## clean copper (111) versus OH-terminated amorphous SiO2 (4.1 OH/nm²), initial uptake of HfCl4 after the inhibitor 1,2,4-triazole (100 Pa; a full layer wherever it stays), gas-phase precursor at a pressure of 10 Pa
transition-state theory on rev-vdW-DF2//r2SCAN+rVV10 (no better than guessing on published processes) results
remark: this method missed its lab check on sticking probabilities; first steps on ideal surfaces, not a film's selectivity; one patch of a glass that a learned potential made; the slab has a lower form; this approach missed its lab check on selectivity; uptake on Cu(111) is rough
log10 of the uptake rate on Cu(111) over that on SiO2 (150 °C): 0.1